DFT results

At the BLYP level, WPtAu (space group P4/nmm) (remark: doubtful: it includes the strain energy of another functional's geometry) shows a heat of formation of -0.05 eV atom⁻¹.
At the AM05 level, Zn2Sn2P3Sb (space group C2) (remark: doubtful: it includes the strain energy of another functional's geometry) shows a heat of formation of -0.11 eV atom⁻¹.
According to r2SCAN+rVV10, FeNb2Te6 (space group C2/m) (remark: doubtful: it includes the strain energy of another functional's geometry) has a heat of formation of -0.34 eV atom⁻¹.
At the PBEsol level, Ca2Sb2O2Se3 (space group C2/m) shows a heat of formation of -1.54 eV atom⁻¹.